Simulation summary

formula, space group, theory, real part of the dielectric constant at a wavelength of 633 nm, "optical dielectric constant (imaginary part, 633 nm)"
HfZrTa2Si2, I4mm, r²SCAN, 1.7, 22
La6GaSi2, Immm, r²SCAN, -2.8, 22
rhombohedral Ca₂Rh₂Zn₁₅, "R-3m, No. 166", r²SCAN, -13, 19
monoclinic Ca₃Cu₃Ge, "C2/m, No. 12", r²SCAN, -5.2, 13
orthorhombic Pd₃Pt, "Cmmm, No. 65", r²SCAN, -19, 19
hexagonal Y₄SiN₃, "P6₃/mmc, No. 194", r²SCAN, -1.6, 6.9
tetragonal Mg₂NiAu, "P4/mmm, No. 123", r²SCAN, -3.9, 17
rhombohedral Ti₃Pt₄, "R-3, No. 148", r²SCAN, 4.0, 23